crystal  symmetry  system  theory  remark  result
Al13Ge2P10Sb5  P1, triclinic  close dopant pair  hybrid DFT (HSE06)  doubtful: it includes the strain energy of another functional's geometry  energy of the pair relative to the two isolated defects 0.211 eV
intermetallic AgAl6  R-3m, rhombohedral  (11-20) surface, 4.3 Å thick layer  DFT (PBEsol)  -  surface energy per unit area 1.12 J m⁻²
GaAlB2P4  Pm, monoclinic  -  r2SCAN0  -  calculated largest gap near EF 2.005 eV; calculated highest occupied to lowest unoccupied eigenvalue gap 2.005 eV
In6N5As  P3m1  neutral In vacancy (site 6 of 6), 36-atom cell  DFT (r2SCAN)  doubtful: the moment doesn't fit the electron count, so bands are partly filled on this k-mesh  calculated highest occupied to lowest unoccupied eigenvalue gap 0.000 eV
yttrium silver aluminum germanide (YAgAl4Ge2)  R-3m, rhombohedral  -  hybrid DFT (HSE06)  -  near-Fermi-level density of states (DOS, window half-width ≈ 0.4 eV) 0.186 states/eV per atom
intermetallic YCuIn5  P4/mmm, tetragonal  neutral point defect Y_i, pure-element reservoirs, 28-atom supercell  PET-MAD-S 1.6 (machine-learned potential)  -  E_f -1.02 eV
platinum telluride (PtTe)  -  (101)-oriented slab, roughly 14 Å in thickness, outermost Te sites occupied by Se  vdW-DF-cx  -  E_vac − E_VBM 5.22 eV
ordered Sb2Se1.5Te1.5  Immm, orthorhombic  (0 1 0) surface, 9.1 Å thick layer  HLE17  -  near-Fermi-level density of states (DOS, window half-width ≈ 0.2 eV) 0.568 states/eV per atom
CuInSeS  Cc, monoclinic  -  PBE0-1/3  -  volume per atom 23.0 Å³ per atom
D022 NbAl3  I4/mmm  Cu substituting for Al (site 2 of 2), 1 in 27  DFT (r2SCAN)  -  energy of substitution 0.80 eV
K2H2Co3V2O10  C2/m  F substituting for O (site 4 of 4), 1 in 20  DFT (PBEsol)  -  near-Fermi-level density of states (DOS, window half-width ≈ 0.4 eV) 0.385 states/eV per atom; spin polarization P close to the Fermi level -93.29 %; total spin magnetic moment of the cell 17 μB; highest spin magnetic moment among all atomic sites 2.426 μB
barium vanadium sulfide (BaVS3)  C222_1, orthorhombic  (1 1 0) surface, 11.4 Å thick layer  DFT (r2SCAN)  -  avg. NN distance rNN 2.423 Å; slab thickness between the outermost nuclei 10.49 Å; minimum interatomic distance 2.109 Å